AlB2-type ScB2 in P6/mmm / PBEsol / formation energy from the elements -0.89 eV per atom [observed: formation enthalpy -63.3 kcal/mol (298 K)]
Ti2V2Pt4B7 in I4/mmm / PBE / formation energy from the elements -0.24 eV per atom
Co2Ru in #12 / MACE-MPA-0 (machine-learned potential) / formation energy from the elements 0.17 eV per atom
Cu2FN in #115 / PBEsol / formation energy from the elements -0.19 eV per atom
W2Mo2Ge3Si5 in Pm / SCAN / formation energy from the elements -0.24 eV per atom
CoEu3O4 in #221 / PBE / formation energy from the elements -2.21 eV per atom
Co9TaTiW in #99 / RPBE (remark: doubtful: it includes the strain energy of another functional's geometry) / formation energy from the elements -0.10 eV per atom
WTeO6 in Pmm2 / r2SCAN (remark: doubtful: it includes the strain energy of another functional's geometry) / formation energy from the elements -1.57 eV per atom